Simulation summary

- clean rutile TiO2 (110) surface, ordered monolayer of the carboxylic acid C3H6O2 (R-COOH → RCOO* + H*, R = ethyl, H* on a surface anion): r²SCAN+rVV10 on rev-vdW-DF2 geometries (remark: not checked against measurements; sensitive to the slab's thickness; a small difference, which magnifies errors; at one density or more, not every molecule is bonded to the surface; at one density or more, protons moved, so the layer isn't quite the equation's product) ΔE_rxn per additional molecule for a coverage change from 3.49 to 5.23 nm⁻² (exothermic if negative) -0.9 eV
- amorphous In-Ga-Zn-O (In:Ga:Zn = 1:3:2), Zn atom (with a share of the trapped electrons; neighbours O at 1.94, 1.99 and 2.08 Å; nearest metal Zn at 2.43 Å; 4.3 Å from the defect) at an O vacancy holding one H (charge -1; as H on metal; the missing O was bonded to 2 Ga and 2 Zn; nearest metals Ga at 1.8 Å, Zn at 2.2 Å, Ga at 2.4 Å, Zn at 3.3 Å and Ga at 3.6 Å): DFT (r2SCAN) (remark: a learned potential made the glass; metals trap two of the electrons, and in HSE06 such forms are almost never as stable as charge +1) increase in s-electron count within the atomic sphere relative to the same atom without the defect 0.06
- elemental silicon-I, complex formed by substitutional In and an O interstitial, net spin 1 μB at charge 0 and 0 μB at charge -1: DFT (r2SCAN) (remark: the pair isn't bound at some charges; this method missed its lab check) (0/−) CTL above the VBM 0.17 eV, (0/−) CTL below the CBM 0.60 eV
- Al7BN8 in Cm, monoclinic, B-site Pd, an ordered alloy: r²SCAN with HSE06 band edges (remark: a charge may not be stable) highest stable charge q 2 e
- amorphous oxide of In and Ga in the atomic ratio 1:5, O atom (bonded to 3 Ga; 2.92 Å from the defect) at interstitial H (charge -1; as a hydroxyl; nearest metals Ga at 2.2 Å, In at 2.6 Å, Ga at 2.8 Å, Ga at 2.8 Å and Ga at 3.1 Å): DFT (r2SCAN) (remark: not checked against measurements; a learned potential made the glass; metals trap two of the electrons, and in HSE06 such forms are almost never as stable as charge +1; includes a lasting rearrangement of the glass; without the cell's charged background, about 0.2 eV higher per unit of positive charge; with the core hole its sign may differ) ΔEB(O 1s, initial state) with respect to the pristine-film O average 0.44 eV, change in the atom's initial-state O 1s binding energy on introducing the defect 0.11 eV
- one Se atom on free-standing graphene with an O-substituted divacancy (4 rim atoms replaced): rev-vdW-DF2 on r²SCAN+rVV10 geometries (remark: barely checked against measurements) adsorption energy E_ads at the most favourable site (referenced to the free atom, positive means bound) 1.49 eV
- β-Si3N4(0001) surface with 6.0 OH groups and 6.0 NH groups per nm², etch step (*N)Si(OH)3 + H2O(g) → *NH + Si(OH)4(g) (H2O breaking the last Si-N back bond; once the site has reacted with 2 H2O), 1.50 nm² cell: transition-state theory on r²SCAN+rVV10 (remark: this method missed its lab check on barriers; the reference surface relaxed to a lower form; the surface is metastable, as it has a lower form) log₁₀ of the barrier-crossing rate (s⁻¹ per free site) from the gas phase at 25 °C and 1 Torr -18.1, log₁₀ of the barrier-crossing rate (s⁻¹ per free site) from the gas phase at 250 °C and 1 Torr -9.7, log₁₀ of the barrier-crossing rate (s⁻¹ per free site) from the gas phase at 600 °C and 1 Torr -5.1, log10 of the rate constant in s⁻¹ for reaction from the adsorbed state at 25 °C -17.8, log10 of the rate constant in s⁻¹ for reaction from the adsorbed state at 250 °C -4.9, log10 of the rate constant in s⁻¹ for reaction from the adsorbed state at 600 °C 2.0
- reaction Cu(P(CH3)3)(acac)* + H* → Cu(P(CH3)3)* + Hacac* on Al-terminated θ-CuAl2(001) precovered with 16.4 H per nm², 1.83 nm² cell, Hacac: acetylacetone (enol), acac: acetylacetonate: optB88-vdW//rev-vdW-DF2 (remark: the same calculation in rev-vdW-DF2 missed its lab check on clean surfaces' barriers; the barrier may be far too high, as the path may not begin at the reactant's lowest pose; the surface itself rearranges; the layer rearranges into a higher form than its reference, and a lower one may exist; may include a further rebuilding of the surface; the clean surface was searched harder than the layer; only an estimate, as no saddle converged; the clean surface's cell may differ in width; the clean surface's value is doubtful) difference in gas-referenced transition-state energy between the covered and clean surfaces (covered − clean) 2.18 eV
- diffusion of the pair of substitutional Cl and a vacancy on Si sites in bulk fluorite CoSi2: DFT (r2SCAN) (remark: not checked against measurements) migration activation energy 1.94 eV
- missing Al atom near the interface of amorphous Al2O3 with amorphous InGaZnO4, 1.8 Å into the amorphous Al2O3 from interface 1: HISS (remark: one site in one model; includes a wider rearrangement of the stack; the same calculation in HSE06 missed its lab check) -1/-3 trap level above the valence band edge of amorphous InGaZnO4 1.83 eV
- (0001) surface of 4H-SiC with every top-layer Si atom terminated by a single OH, Zr atom (bonded to 4 N, and to O of the surface) of intact adsorbed Zr(NMe2)4, coverage 1.02 per nm²: HSE06 ΔSCF on r²SCAN+rVV10 geometries (remark: not checked against measurements; an idealized termination; at best metastable, as a reacted form is lower; less sure for a transition metal in a compound) Zr 3d5/2 CLS relative to Zr bonded to 4 N in gaseous TDMAZ 0.13 eV
- Cl absorbed interstitially just under the Al-terminated NiAl(100) surface, 1.5 Cl atoms/nm², most stable site 2.15 to 4.3 Å deep: r²SCAN+rVV10 on rescaled rev-vdW-DF2 geometries (remark: the same calculation in rev-vdW-DF2 missed its lab check on pure metals; the clean slab may be magnetic; a host atom moved far off its site; metastable, as a structure with a displaced host atom lies over 1 eV lower) E_abs of Cl (gas ref. HCl − 0.5 H2, exothermic negative) 6.02 eV